Simulation summary

PBEsol run on AgNi7 (P4/mmm, no. 123), in the unit cell of AgCu7 finished: lowest ω_opt(Γ) (< 0 if imaginary) = 68.65 1/cm
PET-MAD-S 1.6 (machine-learned potential) run on KNaSe6At2 (R3) (remark: without LO-TO splitting) finished: maximum zone-center phonon frequency (no LO-TO splitting) = 267 1/cm
HISS run on β-HfMo2O8 (C2/c), +3% uniaxial strain along [100] finished: lowest ω_opt(Γ) (< 0 if imaginary) = 66.37 1/cm
PET-OMAD-S (machine-learned potential) run on TaZrN2 (P-62m, no. 189) finished: volume = 11.3 Å³/atom
SCAN+rVV10 run on PbF3 (Fm-3m, no. 225) finished: volume = 22.4 Å³/atom
vdW-DF2 run on BaPdSi3 (Fmm2, no. 42) finished: density of states N(E) averaged over approximately EF ± 0.4 eV = 0.398 states/eV per atom
LDA run on Au3Al (Immm, no. 71) finished: computed electronic band gap = 0.00 eV
r2SCAN run on Mg3ZnO (Pm-3m, no. 221) finished: enthalpy of formation = -0.99 eV/atom